DFT-r2SCAN run on Ca2InSn (P4/mmm) finished: occupation n_5p per Sn atom = 3.6, occupied Sn 5p band centre relative to E_F = -2.05 eV
DFT-r2SCAN run on rhombohedral Y₂Fe₇ (R-3m, no. 166) finished: occupation n_4d per Y atom = 2.3, occupied Y 4d band centre relative to E_F = -1.97 eV, occupation n_3d per Fe atom = 6.8, occupied Fe 3d band centre relative to E_F = -2.30 eV
DFT-r2SCAN run on tetragonal Ca₅Zn₄Al (P4/mmm, no. 123) finished: occupation n_3d per Zn atom = 10, occupied Zn 3d band centre relative to E_F = -7.14 eV, occupation n_3p per Al atom = 3.0, occupied Al 3p band centre relative to E_F = -1.44 eV
DFT-r2SCAN run on hexagonal LaRh₃Zn₂ (P6/mmm, no. 191) finished: occupation n_5d per La atom = 2.2, occupied La 5d band centre relative to E_F = -2.65 eV, occupation n_4f per La atom = 0.2, occupied La 4f band centre relative to E_F = -1.62 eV, occupation n_4d per Rh atom = 8.5, occupied Rh 4d band centre relative to E_F = -2.06 eV
DFT-r2SCAN run on W2NiB2 (P4/mbm) finished: occupation n_5d per W atom = 5.0, occupied W 5d band centre relative to E_F = -4.04 eV, occupation n_3d per Ni atom = 8.7, occupied Ni 3d band centre relative to E_F = -2.87 eV, occupation n_2p per B atom = 2.6, occupied B 2p band centre relative to E_F = -5.47 eV
DFT-r2SCAN run on NiMnTe3 (R-3) finished: occupation n_5p per Te atom = 4.4, occupied Te 5p band centre relative to E_F = -3.30 eV
r2SCAN+U run on triclinic NiAlW₂O₈ (P1, no. 1) finished: occupation n_2p per O atom = 5.0, VBM-referenced center of mass of the occupied O 2p partial DOS = -4.85 eV
DFT-r2SCAN run on tetragonal PtSn₄ (P4/nbm, no. 125) finished: occupation n_5d per Pt atom = 9.0, occupied Pt 5d band centre relative to E_F = -4.00 eV, occupation n_5s per Sn atom = 1.6, occupied Sn 5s band centre relative to E_F = -6.95 eV, occupation n_5p per Sn atom = 2.4, occupied Sn 5p band centre relative to E_F = -3.66 eV